DFT results

Formula  Case  Method  Remark  Result
gas-phase dissociative electron attachment e⁻ + IrCp(PF3) → IrCp + PF3⁻  -  B2GP-PLYP-D3(BJ)//ωB97X-D3(BJ)  not checked against measurements; a ground state's spin is unsure  thermodynamic energy threshold E_thr at 0 K 3.36 eV
water attack on Si(GeH3)F2–H (molecular model of SiGe) with Si–H bond scission in the aqueous phase  model with 3 extra explicit waters, reacting associatively in pure water  ωB97M-V/SMD//B3LYP-D4  this method missed its lab check  free energy of activation ΔG_act (25 °C, max. rise from reactants or any prior minimum) 66.6 kJ mol⁻¹; base-10 logarithm of the per-bond Eyring rate (s⁻¹) in neat water at 25 °C 1.1
underdense amorphous InGaZnO4 of density 5.53 g/cm³  O atom (bonded to 1 In and 3 Zn; 3.17 Å from the defect) at an O vacancy holding one H (charge +1; as H on metal; the missing O was bonded to 1 Ga and 2 Zn; nearest metals Ga at 1.7 Å, Zn at 1.8 Å, Zn at 2.4 Å, Zn at 3.3 Å and Zn at 3.4 Å)  HSE06 on r2SCAN geometries  such values missed their lab check; a learned potential made the glass  ¹⁷O quadrupole coupling constant (C_Q) 3.14 MHz
adsorbed H2 on Ru(10-15) with preadsorbed C2H5 at 5.9 per nm²  lateral cell area: 1.35 nm²  RPBE//rev-vdW-DF2  the same calculation in rev-vdW-DF2 missed its lab check on clean surfaces; the layer rearranges into a lower form than its reference; it may split as it lands; the search may have missed a lower arrangement of the layer  adsorption energy, with more negative values meaning stronger binding 0.03 eV; ΔE_ads relative to the clean surface (positive = weaker adsorption) 0.44 eV
SiOCH model surface of methylated a-SiO2 (2.8 Si-CH3/nm², 1.4 OH/nm²)  tricarbonyl(1,3-cyclohexadiene)ruthenium adsorbed on a full inhibitor layer of (dimethylamino)trimethylsilane (bound by SiMe3(NMe2) + H* → SiC3H9* + C2H7N; 0.7 per nm²), A = 1.45 nm², P = 10 Pa  transition-state theory on optB88-vdW//r2SCAN+rVV10  not checked against measurements; one patch of a glass that a learned potential made; the slab may have a lower form; with estimated vibrations  log10 of the equilibrium fractional coverage by the intact molecule at 250 °C, ignoring reactions -6.9
amorphous indium gallium zinc oxide with an atomic ratio of In:Ga:Zn = 1:1:2  In atom (neighbours O at 2.12, 2.14, 2.22, 2.28 and 2.32 Å; nearest metal Zn at 2.93 Å; 2.12 Å from the defect) with the most spin in its sphere at an O vacancy (charge +1; the missing O was bonded to 2 In and 2 Zn; nearest metals Zn at 2.0 Å, In at 2.1 Å, In at 2.3 Å, Zn at 2.5 Å and In at 3.2 Å)  LAK on r2SCAN geometries  a learned potential made the glass; this form is never the stable one in HSE06  site-projected s spin magnetisation (PAW sphere) 0.059 electrons; p-electron spin moment of the atom within its PAW sphere 0.041 electrons; d-orbital spin population in the atom's PAW sphere 0.004 electrons
unmodified HfO2(001) in the monoclinic phase  ordered monolayer of the thiol C11H24OS (R-SH → RS* + H*, R = 11-hydroxyundecyl, H* on a surface anion), areal density 2.53 nm⁻², 2-molecule supercell  BEEF-vdW on rev-vdW-DF2 geometries  this kind of calculation missed its lab check; such changes were mostly too negative; includes a rearrangement of the surface  Φ_coated − Φ_uncoated (step in E_vac at zero band bending) -1.04 eV
bare Cu(111) slab  H2 adsorbed on a full inhibitor layer of butylphosphonic acid (bound by BuPO3H2 → PC4H10O3* + ½ H2; 5.4 per nm²), slab cell with a surface area of 1.48 nm²  transition-state theory on rev-vdW-DF2//r2SCAN+rVV10  r2SCAN+rVV10 missed its lab check on layers' densities and losses; includes a rearrangement of the surface  log10 of the rate coefficient for molecular desorption in s⁻¹ at 150 °C 11.9; log10 of the rate coefficient for molecular desorption in s⁻¹ at 250 °C 11.8; log10 of the rate coefficient for molecular desorption in s⁻¹ at 350 °C 11.7; log10 of the rate coefficient for molecular desorption in s⁻¹ at 450 °C 11.6
bare Mo(110) slab  MoCl5 adsorbed on a full inhibitor layer of butylphosphonic acid (bound by BuPO3H2 → PC4H10O3* + ½ H2; 5.9 per nm²), A = 1.54 nm², P = 10 Pa  transition-state theory on rev-vdW-DF2//r2SCAN+rVV10  not checked against measurements; each molecule is taken to wait as the bound ion; the adsorbed precursor is ionized, so this holds only at about one per cell; with estimated vibrations  log10 of the equilibrium fractional coverage by the intact molecule at 400 °C, ignoring reactions -4.0
amorphous In-Ga oxide (In:Ga = 1:5)  O atom (neighbours Ga at 1.89 Å (which has 5 O), In at 2.11 Å (6 O), In at 2.14 Å (5 O); 2.81 Å from the defect) at an O vacancy holding one H (charge -1; as H on metal; the missing O was bonded to 1 In and 2 Ga; nearest metals Ga at 1.9 Å, In at 2.0 Å, Ga at 2.4 Å, Ga at 3.4 Å and Ga at 3.6 Å)  LAK ΔSCF on r2SCAN geometries  not checked against measurements; a learned potential made the glass; metals trap two of the electrons, and in HSE06 such forms are almost never as stable as charge +1; without the cell's charged background, about 0.2 eV higher per unit of positive charge  O 1s core-level shift (CLS) from the mean O binding energy in the pristine film -0.82 eV
initially unpassivated silver (111) surface with iodine adsorbed to an areal density of 1.2 atoms/nm²  A = 0.86 nm² per surface cell  r2SCAN+rVV10  -  avg. Bader partial charge prior to modification, surface Ag binding 1 added I -0.02 e; q_Ag from Bader analysis, averaged over surface Ag with 1 bonded added I, after modification 0.06 e; mean Ag–Ag back-bond length before modification, for back bonds that stay intact, surface Ag bonded to 1 of the added I 2.881 Å; average length of the unbroken Ag–Ag back bonds after surface modification, for surface Ag atoms with 1 added I attached 2.901 Å
unpassivated, adsorbate-free Si(001) surface, 2×1  reaction Si3H8(g) → SiH(SiH3)2* + H* (dissociative adsorption) at the two atoms of one dimer (bare Si and bare Si), lateral cell area of 2.36 nm²  r2SCAN+rVV10  not checked against measurements  reactant adsorption energy (negative if bound) -0.78 eV; E(product) − E(separated reactants) -2.73 eV
bare Rh(111)  C atom (bonded to 2 C and N, and to Rh of the surface) of intact adsorbed aniline, coverage 1.01 per nm²  PBEsol ΔSCF on r2SCAN+rVV10 geometries  not checked against measurements  core-level C 1s binding-energy shift (relative to C bonded to N and 2 C in gaseous aniline, after adding the adsorbate-free surface's work function) -0.31 eV
the gas-phase dissociative ionization e⁻ + YMe2 → YMe + CH3⁺ + 2 e⁻  -  B2GP-PLYP-D3(BJ)//ωB97X-D3(BJ)  not checked against measurements  thermodynamic energy threshold E_thr at 0 K 12.10 eV
gaseous AsCl2(NiPr2)  -  PBE0-D3(BJ)  -  dipole moment 3.83 D; highest occupied molecular orbital (HOMO) energy -6.92 eV; computed HOMO–LUMO gap 5.68 eV; vibrational zero-point energy 519.6 kJ mol⁻¹; S°_298 495 J/(mol K); harmonic frequency of the strongest IR band 3122 cm⁻¹
a-TiO2 (4.1 OH/nm²)  reaction Ru(tmm)(CO)3 → Ru(tmm)(CO)2* + CO (Ru(tmm)(CO)3 = tricarbonyl(trimethylenemethane)ruthenium) at a full inhibitor layer of butylphosphonic acid (bound by BuPO3H2 + OH* → PC4H10O3* + H2O; 3.4 per nm²), slab cell with a surface area of 1.46 nm²  r2SCAN+rVV10  one patch of a glass that a learned potential made  Bader atomic charge of the O atom taking part in the reaction, at the transition state -1.02 e; Bader atomic charge of the Ru atom taking part in the reaction, at the transition state 0.87 e; Bader atomic charge of the C atom taking part in the reaction, at the transition state 1.13 e